r2SCAN+rVV10, for the best-conducting or the mean polarisation predicts that tetragonal ThGeTe (I4/mmm, tetragonal) has a ħω_p of the lowest plasmon (most conductive polarisation or polarisation average) of 1.22 eV.

DFT-r2SCAN predicts that CrMnB2 (Amm2) has a compression modulus of 258 GPa.

DFT-r2SCAN gives cubic Fe13Ga3 intermetallic (Pm-3m, cubic) a width of the photon-energy range with indefinite permittivity of 0.00 eV, a metric chroma (C*) of 2, a color coordinate L* of 78, a red–green coordinate a* of -2, a CIE b* of 1 and a lowest of the three principal plasma energies of 5.01 eV.

DFT-r2SCAN predicts that orthorhombic lanthanum osmium silicide (La3OsSi2) (Pnma, orthorhombic) has a formation enthalpy of -0.63 eV/atom.